Calculated properties

r²SCAN+rVV10 shifted to the HSE06 gap gives Ga4Te3 (Pnnm) a refractive index n (λ → ∞) of 4.08, an electronic contribution to the dielectric constant of 16.7, a refractive index n (λ = 589 nm) of 4.98, a Δn (long-wavelength limit) of 0.127, an optical birefringence at 589 nm of 0.516 and a photon energy at which the direct absorption coefficient reaches 1 μm⁻¹ of 0.68 eV.
r²SCAN shifted to the HSE06 gap predicts that Pr2 S5 Zr1 (Pnma) has a refractive index n (λ → ∞) of 2.80, an electronic contribution to the dielectric constant of 7.86, a refractive index n (λ = 589 nm) of 3.07, a Δn (long-wavelength limit) of 0.096, an optical birefringence at 589 nm of 0.160 and a photon energy at which the direct absorption coefficient reaches 1 μm⁻¹ of 2.40 eV.
r²SCAN shifted to the HSE06 gap gives As2 La1 O8 Y1 (I4̄) a refractive index n (λ → ∞) of 1.87, an electronic contribution to the dielectric constant of 3.50, a refractive index n (λ = 589 nm) of 1.90, a Δn (long-wavelength limit) of 0.023, an optical birefringence at 589 nm of 0.024 and a V_d of 54.
r²SCAN+U shifted to the HSE06 gap gives KVPO₄·H₂O (Pmn2₁) a refractive index n (λ → ∞) of 1.64, an electronic contribution to the dielectric constant of 2.68, a refractive index n (λ = 589 nm) of 1.65, a Δn (long-wavelength limit) of 0.023, an optical birefringence at 589 nm of 0.025 and a V_d of 61.
r²SCAN shifted to the HSE06 gap gives F4 La1 Rb1 (Pnma) a refractive index n (λ → ∞) of 1.52, an electronic contribution to the dielectric constant of 2.30, a refractive index n (λ = 589 nm) of 1.52, a Δn (long-wavelength limit) of 0.009, an optical birefringence at 589 nm of 0.009 and a V_d of 100.
r²SCAN+rVV10 shifted to the HSE06 gap predicts that As5 Cl1 Sr8 (I4̄) has a refractive index n (λ → ∞) of 2.72, an electronic contribution to the dielectric constant of 7.37, a refractive index n (λ = 589 nm) of 3.33, a Δn (long-wavelength limit) of 0.054, an optical birefringence at 589 nm of 0.215 and a photon energy at which the direct absorption coefficient reaches 1 μm⁻¹ of 1.99 eV.
r²SCAN shifted to the HSE06 gap gives Sr2(OH)2IBr (Cm) a refractive index n (λ → ∞) of 1.74, an electronic contribution to the dielectric constant of 3.04, a refractive index n (λ = 589 nm) of 1.78, a Δn (long-wavelength limit) of 0.017, an optical birefringence at 589 nm of 0.018 and a V_d of 34.
r²SCAN shifted to the HSE06 gap predicts that Ag1 Li2 Np3 S8 (R3m) has a refractive index n (λ → ∞) of 2.75, an electronic contribution to the dielectric constant of 7.57, a refractive index n (λ = 589 nm) of 2.76, a Δn (long-wavelength limit) of 0.390, an optical birefringence at 589 nm of 0.447 and a photon energy at which the direct absorption coefficient reaches 1 μm⁻¹ of 1.23 eV.
r²SCAN shifted to the HSE06 gap gives Ta2W2O11 (C2) a refractive index n (λ → ∞) of 1.91, an electronic contribution to the dielectric constant of 3.66, a refractive index n (λ = 589 nm) of 1.97, a Δn (long-wavelength limit) of 0.051, an optical birefringence at 589 nm of 0.058 and a V_d of 20.
r²SCAN+rVV10 shifted to the HSE06 gap predicts that Bi2 Pb1 Po4 (R3̄m) has a refractive index n (λ → ∞) of 6.70, an electronic contribution to the dielectric constant of 44.9, a refractive index n (λ = 589 nm) of 3.20, a Δn (long-wavelength limit) of 0.123, an optical birefringence at 589 nm of 0.917 and a photon energy at which the direct absorption coefficient reaches 1 μm⁻¹ of 0.64 eV.
r²SCAN shifted to the HSE06 gap predicts that SrIrVO6 (C2) has a refractive index n (λ → ∞) of 2.45, an electronic contribution to the dielectric constant of 6.01, a refractive index n (λ = 589 nm) of 2.73, a Δn (long-wavelength limit) of 0.488, an optical birefringence at 589 nm of 0.754 and a photon energy at which the direct absorption coefficient reaches 1 μm⁻¹ of 1.89 eV.
r²SCAN+rVV10 shifted to the HSE06 gap gives Be2 Br6 Hg1 Rb2 (P1̄) a refractive index n (λ → ∞) of 1.78, an electronic contribution to the dielectric constant of 3.17, a refractive index n (λ = 589 nm) of 1.82, a Δn (long-wavelength limit) of 0.034, an optical birefringence at 589 nm of 0.037 and a V_d of 29.
r²SCAN+rVV10 shifted to the HSE06 gap predicts that Ag1 Cl2 O6 S2 (P1̄) has a refractive index n (λ → ∞) of 1.81, an electronic contribution to the dielectric constant of 3.26, a refractive index n (λ = 589 nm) of 2.41, a Δn (long-wavelength limit) of 0.289, an optical birefringence at 589 nm of 1.429 and a photon energy at which the direct absorption coefficient reaches 1 μm⁻¹ of 2.18 eV.
r²SCAN shifted to the HSE06 gap predicts that Bi1 F1 O6 Ta2 (Imma) has a refractive index n (λ → ∞) of 2.15, an electronic contribution to the dielectric constant of 4.62, a refractive index n (λ = 589 nm) of 2.22, a Δn (long-wavelength limit) of 0.049, an optical birefringence at 589 nm of 0.053 and a V_d of 23.
r²SCAN+rVV10 shifted to the HSE06 gap gives Cl3 Cu1 H2 O2 Pb2 (I4₁/acd) a refractive index n (λ → ∞) of 2.02, an electronic contribution to the dielectric constant of 4.09, a refractive index n (λ = 589 nm) of 2.08, a Δn (long-wavelength limit) of 0.009, an optical birefringence at 589 nm of 0.013 and a V_d of 22.
r²SCAN shifted to the HSE06 gap predicts that BiZr3F15 (P-1) has a refractive index n (λ → ∞) of 1.61, an electronic contribution to the dielectric constant of 2.61, a refractive index n (λ = 589 nm) of 1.63, a Δn (long-wavelength limit) of 0.021, an optical birefringence at 589 nm of 0.022 and a V_d of 58.
r²SCAN shifted to the HSE06 gap predicts that Al1 Ge2 Na1 O6 (C2/c) has a refractive index n (λ → ∞) of 1.62, an electronic contribution to the dielectric constant of 2.64, a refractive index n (λ = 589 nm) of 1.64, a Δn (long-wavelength limit) of 0.012, an optical birefringence at 589 nm of 0.011 and a V_d of 55.
r²SCAN shifted to the HSE06 gap gives Bi1 O4 Ta1 (C2/c) a refractive index n (λ → ∞) of 2.18, an electronic contribution to the dielectric constant of 4.75, a refractive index n (λ = 589 nm) of 2.26, a Δn (long-wavelength limit) of 0.308, an optical birefringence at 589 nm of 0.343 and a V_d of 21.
r²SCAN shifted to the HSE06 gap gives B1 Ga1 H3 K1 O10 P2 (C2/c) a refractive index n (λ → ∞) of 1.59, an electronic contribution to the dielectric constant of 2.54, a refractive index n (λ = 589 nm) of 1.60, a Δn (long-wavelength limit) of 0.042, an optical birefringence at 589 nm of 0.043 and a V_d of 89.
r²SCAN shifted to the HSE06 gap predicts that Pu2Si2O7 (C2/m) has a refractive index n (λ → ∞) of 1.79, an electronic contribution to the dielectric constant of 3.21, a refractive index n (λ = 589 nm) of 1.82, a Δn (long-wavelength limit) of 0.109, an optical birefringence at 589 nm of 0.134 and a V_d of 32.
r²SCAN shifted to the HSE06 gap gives Ca10V3O12(PO4)3F2 (P-6) a refractive index n (λ → ∞) of 1.77, an electronic contribution to the dielectric constant of 3.14, a refractive index n (λ = 589 nm) of 1.80, a Δn (long-wavelength limit) of 0.000, an optical birefringence at 589 nm of 0.000 and a V_d of 42.
r²SCAN+rVV10 shifted to the HSE06 gap gives I4 In2 Sr1 (C2/m) a refractive index n (λ → ∞) of 2.29, an electronic contribution to the dielectric constant of 5.25, a refractive index n (λ = 589 nm) of 2.48, a Δn (long-wavelength limit) of 0.174, an optical birefringence at 589 nm of 0.305 and a V_d of 7.9.
r²SCAN shifted to the HSE06 gap gives Au2 F8 Mg1 (I4̄) a refractive index n (λ → ∞) of 1.68, an electronic contribution to the dielectric constant of 2.82, a refractive index n (λ = 589 nm) of 1.71, a Δn (long-wavelength limit) of 0.193, an optical birefringence at 589 nm of 0.211 and a V_d of 36.
r²SCAN shifted to the HSE06 gap predicts that Be1 Cs1 F6 Y1 (P2₁/m) has a refractive index n (λ → ∞) of 1.49, an electronic contribution to the dielectric constant of 2.21, a refractive index n (λ = 589 nm) of 1.49, a Δn (long-wavelength limit) of 0.012, an optical birefringence at 589 nm of 0.012 and a V_d of 100.